Computed values

crystal; case; theory; remark; result
gaseous FeCpH(CO)2; name: dicarbonyl(cyclopentadienyl)hydridoiron; binary-encounter-Bethe (BEB) theory on G0W0 levels//ωB97X-D3(BJ); not checked against measurements; "total electron-impact ionization cross section at 10 eV 0.389 Å²; total electron-impact ionization cross section at 12 eV 1.25 Å²; total electron-impact ionization cross section at 15 eV 2.82 Å²; total electron-impact ionization cross section at 20 eV 6.84 Å²; total electron-impact ionization cross section at 30 eV 13.4 Å²; total electron-impact ionization cross section at 50 eV 19.5 Å²"
gaseous V(OMe)4; name: tetramethoxovanadium; binary-encounter-Bethe (BEB) theory on G0W0 levels//ωB97X-D3(BJ); not checked against measurements; "total electron-impact ionization cross section at 10 eV 0.0775 Å²; total electron-impact ionization cross section at 12 eV 0.816 Å²; total electron-impact ionization cross section at 15 eV 2.73 Å²; total electron-impact ionization cross section at 20 eV 7.58 Å²; total electron-impact ionization cross section at 30 eV 14.8 Å²; total electron-impact ionization cross section at 50 eV 21.4 Å²"
gaseous PCl2(hmds); name: (bis(trimethylsilyl)amino)dichlorophosphine; binary-encounter-Bethe (BEB) theory on G0W0 levels//ωB97X-D3(BJ); not checked against measurements; "total electron-impact ionization cross section at 10 eV 0.144 Å²; total electron-impact ionization cross section at 12 eV 1.25 Å²; total electron-impact ionization cross section at 15 eV 5.39 Å²; total electron-impact ionization cross section at 20 eV 14.7 Å²; total electron-impact ionization cross section at 30 eV 27.4 Å²; total electron-impact ionization cross section at 50 eV 36.9 Å²"
gaseous TaH2F; name: fluorodihydridotantalum; binary-encounter-Bethe (BEB) theory on Hartree-Fock orbitals with an ωB97M-V threshold; not checked against measurements; "total electron-impact ionization cross section at 10 eV 0.212 Å²; total electron-impact ionization cross section at 12 eV 0.581 Å²; total electron-impact ionization cross section at 15 eV 1.58 Å²"
gaseous ZnMe(CH2Ph); name: (benzyl)(methyl)zinc; binary-encounter-Bethe (BEB) theory on G0W0 levels//ωB97X-D3(BJ); not checked against measurements; "total electron-impact ionization cross section at 10 eV 0.610 Å²; total electron-impact ionization cross section at 12 eV 1.72 Å²; total electron-impact ionization cross section at 15 eV 4.35 Å²; total electron-impact ionization cross section at 20 eV 9.31 Å²; total electron-impact ionization cross section at 30 eV 16.5 Å²; total electron-impact ionization cross section at 50 eV 22.2 Å²"
gaseous S(NHMe)(NEtMe); name: (ethylmethylamido)(methylamido)sulfur; binary-encounter-Bethe (BEB) theory on G0W0 levels//ωB97X-D3(BJ); not checked against measurements; "total electron-impact ionization cross section at 10 eV 0.466 Å²; total electron-impact ionization cross section at 12 eV 1.39 Å²; total electron-impact ionization cross section at 15 eV 3.39 Å²; total electron-impact ionization cross section at 20 eV 7.94 Å²; total electron-impact ionization cross section at 30 eV 14.6 Å²; total electron-impact ionization cross section at 50 eV 20.0 Å²"
gaseous OPh; name: phenoxyl radical; binary-encounter-Bethe (BEB) theory on G0W0 levels//ωB97X-D3(BJ); not checked against measurements; "total electron-impact ionization cross section at 10 eV 0.102 Å²; total electron-impact ionization cross section at 12 eV 0.688 Å²; total electron-impact ionization cross section at 15 eV 1.98 Å²; total electron-impact ionization cross section at 20 eV 4.92 Å²; total electron-impact ionization cross section at 30 eV 9.56 Å²; total electron-impact ionization cross section at 50 eV 13.6 Å²"
gaseous MgHEt; name: ethylhydridomagnesium; binary-encounter-Bethe (BEB) theory on G0W0 levels//ωB97X-D3(BJ); not checked against measurements; "total electron-impact ionization cross section at 10 eV 0.254 Å²; total electron-impact ionization cross section at 12 eV 0.920 Å²; total electron-impact ionization cross section at 15 eV 2.48 Å²; total electron-impact ionization cross section at 20 eV 5.02 Å²; total electron-impact ionization cross section at 30 eV 8.11 Å²; total electron-impact ionization cross section at 50 eV 10.0 Å²"
gaseous CoI3; name: cobalt triiodide; binary-encounter-Bethe (BEB) theory on G0W0 levels//ωB97X-D3(BJ); not checked against measurements; "total electron-impact ionization cross section at 10 eV 0.154 Å²; total electron-impact ionization cross section at 12 eV 2.17 Å²; total electron-impact ionization cross section at 15 eV 5.83 Å²; total electron-impact ionization cross section at 20 eV 10.4 Å²; total electron-impact ionization cross section at 30 eV 15.9 Å²; total electron-impact ionization cross section at 50 eV 19.1 Å²"
gaseous AlHEt2; name: diethylhydridoaluminium; binary-encounter-Bethe (BEB) theory on G0W0 levels//ωB97X-D3(BJ); not checked against measurements; "total electron-impact ionization cross section at 10 eV 0.0602 Å²; total electron-impact ionization cross section at 12 eV 0.642 Å²; total electron-impact ionization cross section at 15 eV 2.47 Å²; total electron-impact ionization cross section at 20 eV 6.46 Å²; total electron-impact ionization cross section at 30 eV 11.8 Å²; total electron-impact ionization cross section at 50 eV 15.7 Å²"
gaseous PH2(NHMe); name: (methylamino)phosphine; binary-encounter-Bethe (BEB) theory on Hartree-Fock orbitals with an ωB97M-V threshold; not checked against measurements; total electron-impact ionization cross section at 10 eV 0.109 Å²
gaseous La(OMe)3; name: trimethoxolanthanum; binary-encounter-Bethe (BEB) theory on G0W0 levels//ωB97X-D3(BJ); not checked against measurements; "total electron-impact ionization cross section at 10 eV 0.244 Å²; total electron-impact ionization cross section at 12 eV 1.54 Å²; total electron-impact ionization cross section at 15 eV 3.62 Å²; total electron-impact ionization cross section at 20 eV 8.09 Å²; total electron-impact ionization cross section at 30 eV 14.4 Å²; total electron-impact ionization cross section at 50 eV 20.0 Å²"
gaseous SiH(OMe); name: hydrido(methoxo)silicon; binary-encounter-Bethe (BEB) theory on G0W0 levels//ωB97X-D3(BJ); not checked against measurements; "total electron-impact ionization cross section at 10 eV 0.211 Å²; total electron-impact ionization cross section at 12 eV 0.698 Å²; total electron-impact ionization cross section at 15 eV 1.73 Å²; total electron-impact ionization cross section at 20 eV 3.65 Å²; total electron-impact ionization cross section at 30 eV 6.33 Å²; total electron-impact ionization cross section at 50 eV 8.33 Å²"
gaseous GaCl(OEt); name: chloro(ethoxo)gallium; binary-encounter-Bethe (BEB) theory on G0W0 levels//ωB97X-D3(BJ); not checked against measurements; "total electron-impact ionization cross section at 10 eV 0.102 Å²; total electron-impact ionization cross section at 12 eV 0.476 Å²; total electron-impact ionization cross section at 15 eV 2.02 Å²; total electron-impact ionization cross section at 20 eV 5.12 Å²; total electron-impact ionization cross section at 30 eV 9.44 Å²; total electron-impact ionization cross section at 50 eV 13.1 Å²"
gaseous BH(OMe); name: hydrido(methoxo)boron; binary-encounter-Bethe (BEB) theory on G0W0 levels//ωB97X-D3(BJ); not checked against measurements; "total electron-impact ionization cross section at 10 eV 0.224 Å²; total electron-impact ionization cross section at 12 eV 0.447 Å²; total electron-impact ionization cross section at 15 eV 0.982 Å²; total electron-impact ionization cross section at 20 eV 2.38 Å²; total electron-impact ionization cross section at 30 eV 4.60 Å²; total electron-impact ionization cross section at 50 eV 6.50 Å²"
gaseous RuOBr2; name: dibromooxoruthenium; binary-encounter-Bethe (BEB) theory on G0W0 levels//ωB97X-D3(BJ); "not checked against measurements; a ground state's spin is unsure"; "total electron-impact ionization cross section at 10 eV 0.0513 Å²; total electron-impact ionization cross section at 12 eV 0.761 Å²; total electron-impact ionization cross section at 15 eV 3.01 Å²; total electron-impact ionization cross section at 20 eV 6.53 Å²; total electron-impact ionization cross section at 30 eV 11.0 Å²; total electron-impact ionization cross section at 50 eV 14.3 Å²"
gaseous AlCl2(OH2); name: aquadichloroaluminium; binary-encounter-Bethe (BEB) theory on G0W0 levels//ωB97X-D3(BJ); not checked against measurements; "total electron-impact ionization cross section at 10 eV 0.342 Å²; total electron-impact ionization cross section at 12 eV 0.756 Å²; total electron-impact ionization cross section at 15 eV 2.62 Å²; total electron-impact ionization cross section at 20 eV 5.58 Å²; total electron-impact ionization cross section at 30 eV 9.41 Å²; total electron-impact ionization cross section at 50 eV 12.2 Å²"